Calculated properties

Q: What does GFN1-xTB (tight binding) give for ordered InSb$_{0.25}$P$_{0.75}$ (P$\bar{4}$3m) (under biaxial strain of +0.8% in the (001) plane)?
A: The strain energy per atom is 0.628 meV/atom and the ⟨σ$_{∥}$⟩ (tension positive) is 0.456 GPa.

Q: What does MACE-MPA-0 (machine-learned potential) give for ordered In$_{0.5}$GaAl$_{0.5}$O$_{3}$ (R3) (-4.5% [1$\bar{1}$00] uniaxial strain)?
A: The strain energy per atom is 17.25 meV/atom and the uniaxial stress (+ tensile, − compressive) is -12.10 GPa.

Q: What does MACE-MPA-0 (machine-learned potential) give for VZr (Pm$\bar{3}$m) (+2.4% [001] uniaxial strain)?
A: The strain energy per atom is 2.889 meV/atom and the uniaxial stress (+ tensile, − compressive) is 2.099 GPa.

Task: estimate the Tersoff (force field) result for 3C-SiC (+1% biaxial (111) strain at constant perpendicular cell length).
Answer: strain energy per atom 3.808 meV/atom and ⟨σ$_{∥}$⟩ (tension positive) 5.920 GPa

Task: estimate the Stillinger-Weber (force field) result for ordered Cd$_{0.2}$Zn$_{0.8}$S$_{0.8}$Te$_{0.2}$ (R3m) (under biaxial strain of -2% in the (0001) plane).
Answer: strain energy per atom 11.27 meV/atom and ⟨σ$_{∥}$⟩ (tension positive) -4.026 GPa

Q: What does MACE-MPA-0 (machine-learned potential) give for Ga$_{2}$NP (R3m) (-2.4% [0001] uniaxial strain)?
A: The strain energy per atom is 3.448 meV/atom and the uniaxial stress (+ tensile, − compressive) is -2.827 GPa.

Q: What does PET-OMat-S (machine-learned potential) give for wurtzite AlSb (P6$_{3}$mc) (under biaxial strain of +1% in the (11$\bar{2}$0) plane)?
A: The strain energy per atom is 1.793 meV/atom and the ⟨σ$_{∥}$⟩ (tension positive) is 0.941 GPa.

Q: What does rev-vdW-DF2 give for ZnSnO3 (R3m) (+2.4% biaxial strain in the (0001) plane, other dimensions held)?
A: The strain energy per atom is 13.51 meV/atom and the ⟨σ$_{∥}$⟩ (tension positive) is 7.396 GPa.

Task: estimate the PET-OMAD-S (machine-learned potential) result for Nb$_{3}$WMo$_{3}$ (R3m) (under biaxial strain of +1% in the (0001) plane).
Answer: strain energy per atom 3.392 meV/atom and ⟨σ$_{∥}$⟩ (tension positive) 3.227 GPa

Task: estimate the PET-OMat-S (machine-learned potential) result for NbCoCu (Imma) (-1.2% [001] uniaxial strain).
Answer: strain energy per atom 0.978 meV/atom and uniaxial stress (+ tensile, − compressive) -1.907 GPa

Q: What does DFT (PBE) give for wurtzite CdS (P63mc) (+0.8% biaxial strain in the (0001) plane)?
A: The strain energy per atom is 0.680 meV/atom and the ⟨σ$_{∥}$⟩ (tension positive) is 0.712 GPa.

Task: estimate the DFT-LDA result for ZrGeO$_{4}$ (R$\bar{3}$m) ([1$\bar{1}$00]–[0001] shear strain: +2.4%).
Answer: strain energy per atom 0.654 meV/atom and stress in shear 0.343 GPa

Task: estimate the DFT (PBE) result for MgZnGeO$_{4}$ (I2$_{1}$2$_{1}$2$_{1}$) (+1.2% [010] uniaxial strain).
Answer: strain energy per atom 0.274 meV/atom and uniaxial stress (+ tensile, − compressive) 0.667 GPa

Task: estimate the PET-OMat-S (machine-learned potential) result for TaNbVN$_{3}$ (P3m1) (+1.5% [0001] uniaxial strain).
Answer: strain energy per atom 4.714 meV/atom and uniaxial stress (+ tensile, − compressive) 9.591 GPa

Q: What does PET-OMat-S (machine-learned potential) give for ordered W$_{0.5}$Mo$_{0.5}$ (Cmmm) (under biaxial strain of -4.5% in the (001) plane)?
A: The strain energy per atom is 109.7 meV/atom and the ⟨σ$_{∥}$⟩ (tension positive) is -26.94 GPa.

Q: What does r2SCAN meta-GGA give for Ba4Bi3 (I-43d) (+0.75% biaxial strain in the (111) plane)?
A: The strain energy per atom is 0.486 meV/atom and the ⟨σ$_{∥}$⟩ (tension positive) is 0.293 GPa.

Task: estimate the MACE-MPA-0+D3(BJ) (machine-learned potential) result for HfSeTe (P2/m) (-1.2% [100] uniaxial strain).
Answer: strain energy per atom 0.467 meV/atom and uniaxial stress (+ tensile, − compressive) -0.478 GPa

Task: estimate the DFT (PBE) result for ordered In$_{0.5}$Ga$_{0.5}$As$_{0.5}$Sb$_{0.5}$ (Pmm2) (+1.6% biaxial (100) strain at constant perpendicular cell length).
Answer: strain energy per atom 5.374 meV/atom and ⟨σ$_{∥}$⟩ (tension positive) 1.692 GPa

Q: What does DFT (PBEsol) give for ordered Ge$_{0.75}$Si$_{0.25}$ (P3m1) (-1% [0001] uniaxial strain)?
A: The strain energy per atom is 1.244 meV/atom and the uniaxial stress (+ tensile, − compressive) is -1.714 GPa.

Task: estimate the SevenNet-0 (machine-learned potential) result for Ni$_{4}$ZnO$_{5}$ (Immm) (under biaxial strain of +2% in the (001) plane).
Answer: strain energy per atom 6.509 meV/atom and ⟨σ$_{∥}$⟩ (tension positive) 5.486 GPa

Task: estimate the DFT (PBE) result for Cu$_{6}$TeSe$_{5}$ (P3m1) (under biaxial strain of -2% in the (0001) plane).
Answer: strain energy per atom 6.107 meV/atom and ⟨σ$_{∥}$⟩ (tension positive) -2.345 GPa

Q: What does PW91 give for HfZrNb2O8 (Pmm2) (+0.5% biaxial strain in the (001) plane)?
A: The strain energy per atom is 1.032 meV/atom and the ⟨σ$_{∥}$⟩ (tension positive) is 2.630 GPa.

Task: estimate the PET-OMAD-S (machine-learned potential) result for GeSc$_{2}$Se$_{2}$Te$_{2}$ (I$\bar{4}$m2) (+2.25% [100] uniaxial strain).
Answer: strain energy per atom 5.015 meV/atom and uniaxial stress (+ tensile, − compressive) 2.667 GPa

Task: estimate the DFT-LDA result for KHF$_{2}$ (I4/mcm) (+1.5% [100] uniaxial strain).
Answer: strain energy per atom 0.248 meV/atom and uniaxial stress (+ tensile, − compressive) 0.701 GPa

Task: estimate the MACE-MPA-0 (machine-learned potential) result for MgCd2O3 (P-3m1) (+1% biaxial strain in the (0001) plane).
Answer: strain energy per atom 1.646 meV/atom and ⟨σ$_{∥}$⟩ (tension positive) 2.145 GPa

Q: What does PET-OMAD-S (machine-learned potential) give for Nb$_{4}$C$_{3}$Si MAX phase ([0001]–[1$\bar{1}$00] shear strain: +1.2%)?
A: The strain energy per atom is 0.957 meV/atom and the stress in shear is 2.076 GPa.

Task: estimate the DFT (PBE) result for Y$_{2}$GeSnO$_{7}$ (Cm) (under biaxial strain of -1.5% in the (010) plane).
Answer: strain energy per atom 3.390 meV/atom and ⟨σ$_{∥}$⟩ (tension positive) -2.353 GPa

Q: What does MACE-MPA-0 (machine-learned potential) give for ordered Hf$_{0.25}$Zr$_{0.5}$Ti$_{0.25}$O$_{2}$ (I$\bar{4}$) (+1% [110] uniaxial strain)?
A: The strain energy per atom is -0.426 meV/atom and the uniaxial stress (+ tensile, − compressive) is -1.048 GPa.

Q: What does PET-MAD-S 1.6+D3(BJ) (machine-learned potential) give for TiSnSe4 (P3m1) (-1% biaxial strain in the (0001) plane)?
A: The strain energy per atom is 2.175 meV/atom and the ⟨σ$_{∥}$⟩ (tension positive) is -1.466 GPa.

Q: What does DFT (PBEsol) give for LuH$_{3}$O$_{3}$ (P6$_{3}$) (+3% biaxial (11$\bar{2}$0) strain at constant perpendicular cell length) (remark: doubtful)?
A: The strain energy per atom is 7.969 meV/atom.

Q: What does PET-OMat-S (machine-learned potential) give for Fe$_{3}$Co$_{3}$PtNi$_{5}$ (Pm) (-1.2% [001] uniaxial strain)?
A: The strain energy per atom is 0.878 meV/atom and the uniaxial stress (+ tensile, − compressive) is -2.027 GPa.

Task: estimate the MACE-MPA-0 (machine-learned potential) result for ordered Sn$_{0.5}$Ge$_{0.25}$Si$_{0.25}$O$_{2}$ (Cmm2) (under biaxial strain of -1% in the (001) plane).
Answer: strain energy per atom 2.177 meV/atom and ⟨σ$_{∥}$⟩ (tension positive) -3.360 GPa